We ran DFT (PBEsol) on Pt2B (I4/mcm) (fixed Co2B cell) and found that its calculated band gap is 0.00 eV.

We ran rVV10 on HfZrPtS6 (P3m1) and found that its hole mass (harmonic mean over directions) is 0.858 m_e, its shear modulus (Hill average) is 27.88 GPa, its Young's modulus (Hill average) is 68.92 GPa, its elastic constant C11 is 148.7 GPa and its elastic constant C12 is 34.49 GPa.